Computed values

Q: What does r²SCAN+rVV10 give for a shorted capacitor of wurtzite Al0.86Sc0.14N (0001) between Ru(0001) electrodes (8 cation planes thick, ordered alloy with zigzag chains of the rarer cation, hcp Ru strained to fit the film, abrupt single-domain model, planes counted from the interface that the polarization points away from) (remark: not checked against measurements)?
A: The average atoms-in-molecules (AIM) charge per cation in cation layer 1 is 2.31 e, the average atoms-in-molecules (AIM) charge per cation in cation layer 2 is 2.32 e, the average atoms-in-molecules (AIM) charge per cation in cation layer 3 is 2.32 e, the average atoms-in-molecules (AIM) charge per cation in cation layer 4 is 2.32 e, the average atoms-in-molecules (AIM) charge per cation in cation layer 5 is 2.32 e and the average atoms-in-molecules (AIM) charge per cation in cation layer 6 is 2.32 e.

Task: estimate the r²SCAN+rVV10 result for a tetragonal P4mm BaTiO₃(001) ferroelectric capacitor with Pt(001) electrodes under short-circuit boundary conditions (17 cation planes thick, ending in TiO2, at -1% biaxial strain, fcc Pt strained to fit the film, abrupt single-domain model, planes counted from the interface that the polarization points away from) (remark: not checked against measurements).
Answer: average atoms-in-molecules (AIM) charge per cation in cation layer 1 2.18 e, average atoms-in-molecules (AIM) charge per cation in cation layer 2 1.57 e, average atoms-in-molecules (AIM) charge per cation in cation layer 3 2.29 e, average atoms-in-molecules (AIM) charge per cation in cation layer 4 1.56 e, average atoms-in-molecules (AIM) charge per cation in cation layer 5 2.29 e and average atoms-in-molecules (AIM) charge per cation in cation layer 6 1.56 e

Q: What does r²SCAN+rVV10 give for a short-circuited TiN(111)/Hf₀.₅Zr₀.₅O₂(001)/TiN(111) capacitor with a polar Pca2_1 film and Ti-terminated electrodes (8 cation planes thick, ordered alloy, rock-salt TiN strained to fit the film, abrupt single-domain model, polarization counted from cubic fluorite, polarized from bottom to top, with one O vacancy between cation planes 5 and 6 from the bottom, on a site that is fourfold in the bulk, one per 79 Å², neutral cell, planes counted from the interface that the polarization points away from) (remark: not checked against measurements; the film became distorted at an interface)?
A: The average atoms-in-molecules (AIM) charge per cation in cation layer 1 is 2.19 e, the average atoms-in-molecules (AIM) charge per cation in cation layer 2 is 2.67 e, the average atoms-in-molecules (AIM) charge per cation in cation layer 3 is 2.67 e, the average atoms-in-molecules (AIM) charge per cation in cation layer 4 is 2.67 e, the average atoms-in-molecules (AIM) charge per cation in cation layer 5 is 2.54 e and the average atoms-in-molecules (AIM) charge per cation in cation layer 6 is 2.55 e.

Task: estimate the r²SCAN+rVV10 result for wurtzite AlN(0001) sandwiched between short-circuited Ti(0001) electrodes (8 cation planes thick, hcp Ti strained to fit the film, single domain, planes counted from the interface that the polarization points away from) (remark: not checked against measurements; the electrode is strained by up to 5.9%; an interface reacted).
Answer: average atoms-in-molecules (AIM) charge per cation in cation layer 1 0.26 e, average atoms-in-molecules (AIM) charge per cation in cation layer 2 2.40 e, average atoms-in-molecules (AIM) charge per cation in cation layer 3 2.40 e, average atoms-in-molecules (AIM) charge per cation in cation layer 4 2.40 e, average atoms-in-molecules (AIM) charge per cation in cation layer 5 2.40 e and average atoms-in-molecules (AIM) charge per cation in cation layer 6 2.40 e

Q: What does r²SCAN+rVV10 give for a short-circuited NiSi₂(110)/wurtzite AlN(0001)/NiSi₂(110) capacitor (8 cation planes thick, fluorite-type NiSi2 strained to fit the film, abrupt single-domain model, planes counted from the interface that the polarization points away from) (remark: not checked against measurements; an electrode reconstructed)?
A: The average atoms-in-molecules (AIM) charge per cation in cation layer 1 is 2.39 e, the average atoms-in-molecules (AIM) charge per cation in cation layer 2 is 2.40 e, the average atoms-in-molecules (AIM) charge per cation in cation layer 3 is 2.40 e, the average atoms-in-molecules (AIM) charge per cation in cation layer 4 is 2.40 e, the average atoms-in-molecules (AIM) charge per cation in cation layer 5 is 2.40 e and the average atoms-in-molecules (AIM) charge per cation in cation layer 6 is 2.40 e.

Q: What does r²SCAN+rVV10 give for the NbN/ZnO/NbN stack in short circuit ((0001)-oriented wurtzite film, Nb-terminated (111) electrodes) (8 cation planes thick, rock-salt NbN strained to fit the film, single domain, planes counted from the interface that the polarization points away from) (remark: not checked against measurements; an interface reacted)?
A: The average atoms-in-molecules (AIM) charge per cation in cation layer 1 is 1.24 e, the average atoms-in-molecules (AIM) charge per cation in cation layer 2 is 1.25 e, the average atoms-in-molecules (AIM) charge per cation in cation layer 3 is 1.26 e, the average atoms-in-molecules (AIM) charge per cation in cation layer 4 is 1.26 e, the average atoms-in-molecules (AIM) charge per cation in cation layer 5 is 1.26 e and the average atoms-in-molecules (AIM) charge per cation in cation layer 6 is 1.27 e.

Q: What does r²SCAN+rVV10 give for a Pca2_1 Hf₀.₅Zr₀.₅O₂(001) ferroelectric capacitor with Si-terminated CoSi₂(001) electrodes under short-circuit boundary conditions (4 cation planes thick, ordered alloy, fluorite-type CoSi2 strained to fit the film, abrupt single-domain model, polarization counted from cubic fluorite, planes counted from the interface that the polarization points away from) (remark: not checked against measurements; the electrode is strained by up to 5.1%)?
A: The average atoms-in-molecules (AIM) charge per cation in cation layer 1 is 2.58 e, the average atoms-in-molecules (AIM) charge per cation in cation layer 2 is 2.67 e, the average atoms-in-molecules (AIM) charge per cation in cation layer 3 is 2.66 e and the average atoms-in-molecules (AIM) charge per cation in cation layer 4 is 2.30 e.

Q: What does r²SCAN+rVV10 give for (0001)-oriented wurtzite ZnO between shorted (111)-oriented aluminum electrodes (8 cation planes thick, fcc Al strained to fit the film, single domain, planes counted from the interface that the polarization points away from) (remark: not checked against measurements; an electrode reconstructed; an interface reacted)?
A: The average atoms-in-molecules (AIM) charge per cation in cation layer 1 is -0.07 e, the average atoms-in-molecules (AIM) charge per cation in cation layer 2 is 1.26 e, the average atoms-in-molecules (AIM) charge per cation in cation layer 3 is 1.26 e, the average atoms-in-molecules (AIM) charge per cation in cation layer 4 is 1.26 e, the average atoms-in-molecules (AIM) charge per cation in cation layer 5 is 1.26 e and the average atoms-in-molecules (AIM) charge per cation in cation layer 6 is 1.26 e.

Task: estimate the r²SCAN+rVV10 result for a shorted capacitor of wurtzite AlN (0001) between N-ended NbN(111) electrodes (8 cation planes thick, rock-salt NbN strained to fit the film, abrupt single-domain model, planes counted from the interface that the polarization points away from) (remark: not checked against measurements; an electrode reconstructed).
Answer: average atoms-in-molecules (AIM) charge per cation in cation layer 1 2.41 e, average atoms-in-molecules (AIM) charge per cation in cation layer 2 2.40 e, average atoms-in-molecules (AIM) charge per cation in cation layer 3 2.40 e, average atoms-in-molecules (AIM) charge per cation in cation layer 4 2.40 e, average atoms-in-molecules (AIM) charge per cation in cation layer 5 2.40 e and average atoms-in-molecules (AIM) charge per cation in cation layer 6 2.40 e

Task: estimate the r²SCAN+rVV10 result for a ferroelectric Pca2_1 Hf₀.₅Zr₀.₅O₂(001) film sandwiched between W(110) electrodes under short-circuit conditions (8 cation planes thick, ordered alloy, bcc W strained to fit the film, abrupt single-domain model, polarization counted from cubic fluorite, with Ti in place of all the outermost cations at its top interface, polarized away from the top interface, planes counted from the interface that the polarization points away from) (remark: not checked against measurements).
Answer: average atoms-in-molecules (AIM) charge per cation in cation layer 1 2.08 e, average atoms-in-molecules (AIM) charge per cation in cation layer 2 2.67 e, average atoms-in-molecules (AIM) charge per cation in cation layer 3 2.67 e, average atoms-in-molecules (AIM) charge per cation in cation layer 4 2.67 e, average atoms-in-molecules (AIM) charge per cation in cation layer 5 2.67 e and average atoms-in-molecules (AIM) charge per cation in cation layer 6 2.67 e

Task: estimate the r²SCAN+rVV10 result for a shorted PbTiO₃ FeCAP (P4mm phase, (001) orientation) with RuO₂-terminated SrRuO₃(001) on both sides (17 cation planes thick, ending in PbO, cubic perovskite SrRuO3 strained to fit the film, abrupt single-domain model, with Ba in place of all the outermost cations at its top interface, polarized toward the top interface, planes counted from the interface that the polarization points away from) (remark: not checked against measurements).
Answer: average atoms-in-molecules (AIM) charge per cation in cation layer 1 1.45 e, average atoms-in-molecules (AIM) charge per cation in cation layer 2 2.31 e, average atoms-in-molecules (AIM) charge per cation in cation layer 3 1.44 e, average atoms-in-molecules (AIM) charge per cation in cation layer 4 2.32 e, average atoms-in-molecules (AIM) charge per cation in cation layer 5 1.44 e and average atoms-in-molecules (AIM) charge per cation in cation layer 6 2.32 e

Task: estimate the r²SCAN+rVV10 result for (0001)-oriented wurtzite Al₀.₆₇Sc₀.₃₃N between shorted (110)-oriented molybdenum electrodes (8 cation planes thick, ordered alloy with zigzag chains of the rarer cation, bcc Mo strained to fit the film, abrupt single-domain model, with 1 N added for each outermost cation at its top interface, polarized toward the top interface, planes counted from the interface that the polarization points away from) (remark: not checked against measurements).
Answer: average atoms-in-molecules (AIM) charge per cation in cation layer 1 2.18 e, average atoms-in-molecules (AIM) charge per cation in cation layer 2 2.22 e, average atoms-in-molecules (AIM) charge per cation in cation layer 3 2.22 e, average atoms-in-molecules (AIM) charge per cation in cation layer 4 2.22 e, average atoms-in-molecules (AIM) charge per cation in cation layer 5 2.22 e and average atoms-in-molecules (AIM) charge per cation in cation layer 6 2.22 e

Task: estimate the r²SCAN+rVV10 result for (0001)-oriented wurtzite AlN between shorted (110)-oriented vanadium electrodes (8 cation planes thick, bcc V strained to fit the film, abrupt single-domain model, planes counted from the interface that the polarization points away from) (remark: not checked against measurements).
Answer: average atoms-in-molecules (AIM) charge per cation in cation layer 1 2.39 e, average atoms-in-molecules (AIM) charge per cation in cation layer 2 2.40 e, average atoms-in-molecules (AIM) charge per cation in cation layer 3 2.40 e, average atoms-in-molecules (AIM) charge per cation in cation layer 4 2.40 e, average atoms-in-molecules (AIM) charge per cation in cation layer 5 2.40 e and average atoms-in-molecules (AIM) charge per cation in cation layer 6 2.40 e

Q: What does r²SCAN+rVV10 give for a short-circuited RhAl(110)/HfO₂(001)/RhAl(110) capacitor with a ferroelectric Pca2_1 film (8 cation planes thick, CsCl-type RhAl strained to fit the film, abrupt single-domain model, polarization counted from cubic fluorite, planes counted from the interface that the polarization points away from) (remark: not checked against measurements)?
A: The average atoms-in-molecules (AIM) charge per cation in cation layer 1 is 2.53 e, the average atoms-in-molecules (AIM) charge per cation in cation layer 2 is 2.65 e, the average atoms-in-molecules (AIM) charge per cation in cation layer 3 is 2.65 e, the average atoms-in-molecules (AIM) charge per cation in cation layer 4 is 2.65 e, the average atoms-in-molecules (AIM) charge per cation in cation layer 5 is 2.66 e and the average atoms-in-molecules (AIM) charge per cation in cation layer 6 is 2.66 e.

Task: estimate the r²SCAN+rVV10 result for a tetragonal P4mm BaTiO₃(001) ferroelectric capacitor with Pd(001) electrodes under short-circuit boundary conditions (16 cation planes thick, ending in TiO2 below and BaO above, fcc Pd strained to fit the film, abrupt single-domain model, polarized toward the top interface, reached by spontaneous reversal from the opposite polarity, planes counted from the interface that the polarization points away from) (remark: not checked against measurements).
Answer: average atoms-in-molecules (AIM) charge per cation in cation layer 1 2.19 e, average atoms-in-molecules (AIM) charge per cation in cation layer 2 1.57 e, average atoms-in-molecules (AIM) charge per cation in cation layer 3 2.28 e, average atoms-in-molecules (AIM) charge per cation in cation layer 4 1.56 e, average atoms-in-molecules (AIM) charge per cation in cation layer 5 2.28 e and average atoms-in-molecules (AIM) charge per cation in cation layer 6 1.56 e

Q: What does r²SCAN+rVV10 give for a shorted capacitor of polar (Pca21) Hf0.5Zr0.5O2 (001) between Rh(111) electrodes (8 cation planes thick, ordered alloy, fcc Rh strained to fit the film, abrupt single-domain model, polarization counted from cubic fluorite, planes counted from the interface that the polarization points away from) (remark: not checked against measurements; the electrode is strained by up to 5.4%)?
A: The average atoms-in-molecules (AIM) charge per cation in cation layer 1 is 2.59 e, the average atoms-in-molecules (AIM) charge per cation in cation layer 2 is 2.67 e, the average atoms-in-molecules (AIM) charge per cation in cation layer 3 is 2.67 e, the average atoms-in-molecules (AIM) charge per cation in cation layer 4 is 2.67 e, the average atoms-in-molecules (AIM) charge per cation in cation layer 5 is 2.67 e and the average atoms-in-molecules (AIM) charge per cation in cation layer 6 is 2.67 e.

Task: estimate the r²SCAN+rVV10 result for a short-circuited RuO₂(100)/Hf₀.₅Zr₀.₅O₂(001)/RuO₂(100) capacitor with a polar Pca2_1 film and O-terminated electrodes (8 cation planes thick, ordered alloy, rutile RuO2 strained to fit the film, abrupt single-domain model, polarization counted from cubic fluorite, polarized from bottom to top, with one O vacancy in the outermost layer at the bottom interface, one per 79 Å², neutral cell, planes counted from the interface that the polarization points away from) (remark: not checked against measurements; the film became distorted at an interface).
Answer: average atoms-in-molecules (AIM) charge per cation in cation layer 1 2.64 e, average atoms-in-molecules (AIM) charge per cation in cation layer 2 2.67 e, average atoms-in-molecules (AIM) charge per cation in cation layer 3 2.67 e, average atoms-in-molecules (AIM) charge per cation in cation layer 4 2.67 e, average atoms-in-molecules (AIM) charge per cation in cation layer 5 2.67 e and average atoms-in-molecules (AIM) charge per cation in cation layer 6 2.67 e

Task: estimate the r²SCAN+rVV10 result for a tetragonal P4mm KNbO₃(001) ferroelectric capacitor with Ag(001) electrodes under short-circuit boundary conditions (16 cation planes thick, ending in NbO2 below and KO above, fcc Ag strained to fit the film, abrupt single-domain model, polarized toward the top interface, reached by spontaneous reversal from the opposite polarity, planes counted from the interface that the polarization points away from) (remark: not checked against measurements).
Answer: average atoms-in-molecules (AIM) charge per cation in cation layer 1 2.68 e, average atoms-in-molecules (AIM) charge per cation in cation layer 2 0.84 e, average atoms-in-molecules (AIM) charge per cation in cation layer 3 2.80 e, average atoms-in-molecules (AIM) charge per cation in cation layer 4 0.83 e, average atoms-in-molecules (AIM) charge per cation in cation layer 5 2.82 e and average atoms-in-molecules (AIM) charge per cation in cation layer 6 0.83 e

Q: What does r²SCAN+rVV10 give for a shorted capacitor of tetragonal (P4mm) BaTiO3 (001) between Ir-ended IrAl(001) electrodes (17 cation planes thick, ending in TiO2, CsCl-type IrAl strained to fit the film, abrupt single-domain model, planes counted from the interface that the polarization points away from) (remark: not checked against measurements; the electrode is strained by up to 6.2%)?
A: The average atoms-in-molecules (AIM) charge per cation in cation layer 1 is 2.16 e, the average atoms-in-molecules (AIM) charge per cation in cation layer 2 is 1.57 e, the average atoms-in-molecules (AIM) charge per cation in cation layer 3 is 2.29 e, the average atoms-in-molecules (AIM) charge per cation in cation layer 4 is 1.56 e, the average atoms-in-molecules (AIM) charge per cation in cation layer 5 is 2.30 e and the average atoms-in-molecules (AIM) charge per cation in cation layer 6 is 1.56 e.

Q: What does r²SCAN+rVV10 give for a shorted capacitor of wurtzite AlN (0001) between Pt(111) electrodes (8 cation planes thick, fcc Pt strained to fit the film, abrupt single-domain model, planes counted from the interface that the polarization points away from) (remark: not checked against measurements; an electrode reconstructed)?
A: The average atoms-in-molecules (AIM) charge per cation in cation layer 1 is 2.40 e, the average atoms-in-molecules (AIM) charge per cation in cation layer 2 is 2.40 e, the average atoms-in-molecules (AIM) charge per cation in cation layer 3 is 2.40 e, the average atoms-in-molecules (AIM) charge per cation in cation layer 4 is 2.40 e, the average atoms-in-molecules (AIM) charge per cation in cation layer 5 is 2.40 e and the average atoms-in-molecules (AIM) charge per cation in cation layer 6 is 2.40 e.

Q: What does r²SCAN+rVV10 give for a shorted KNbO₃ FeCAP (P4mm phase, (001) orientation) with NbO₂-terminated SrNbO₃(001) on both sides (17 cation planes thick, ending in KO, cubic perovskite SrNbO3 strained to fit the film, abrupt single-domain model, polarity named as it started, planes counted from the interface that the polarization points away from) (remark: not checked against measurements; the film lost most of its polarization as it relaxed)?
A: The average atoms-in-molecules (AIM) charge per cation in cation layer 1 is 0.83 e, the average atoms-in-molecules (AIM) charge per cation in cation layer 2 is 2.80 e, the average atoms-in-molecules (AIM) charge per cation in cation layer 3 is 0.83 e, the average atoms-in-molecules (AIM) charge per cation in cation layer 4 is 2.83 e, the average atoms-in-molecules (AIM) charge per cation in cation layer 5 is 0.83 e and the average atoms-in-molecules (AIM) charge per cation in cation layer 6 is 2.83 e.

Task: estimate the r²SCAN+rVV10 result for a shorted capacitor of polar (Pca21) ZrO2 (111) between Si-ended NiSi2(111) electrodes (6 cation planes thick, fluorite-type NiSi2 strained to fit the film, abrupt single-domain model, polarization counted from cubic fluorite, planes counted from the interface that the polarization points away from) (remark: not checked against measurements; the electrode is strained by up to 5.6%).
Answer: average atoms-in-molecules (AIM) charge per cation in cation layer 1 2.60 e, average atoms-in-molecules (AIM) charge per cation in cation layer 2 2.68 e, average atoms-in-molecules (AIM) charge per cation in cation layer 3 2.68 e, average atoms-in-molecules (AIM) charge per cation in cation layer 4 2.68 e, average atoms-in-molecules (AIM) charge per cation in cation layer 5 2.68 e and average atoms-in-molecules (AIM) charge per cation in cation layer 6 2.51 e